First-principles data

Compound  Space group  Functional  E_form [eV per atom]
Fe1 Pd2 Te2  Ibam  r²SCAN  -0.2
As2 Br6 Cl3 Cs3  P-3m1  r2SCAN+rVV10  -1.4
RaYBr5  C2/c  r2SCAN+rVV10  -2.3
Ca1 Na1 Sb1  P-62m  r2SCAN+rVV10  -1.0
Au1 Ti2 Zn3  Fmmm  r²SCAN  -0.3
RuZn2Si  P63/mmc  r²SCAN  -0.3
La4 Ni2 Pd5  P2/m  r²SCAN  -0.7
Ir1 O6 Rb3  P4/mnc  r²SCAN  -1.1